First-principles data

- VMo (space group Pmmn): r2SCAN+SOC (remark: doubtful: it includes the strain energy of another functional's geometry) formation energy per atom -0.10 eV per atom
- MgSnO2 (space group Aem2), neutral Cu interstitial, 32-atom cell: rVV10 theoretical largest energy gap near the Fermi level 1.077 eV, theoretical HOMO-LUMO energy gap ΔE_HL 0.000 eV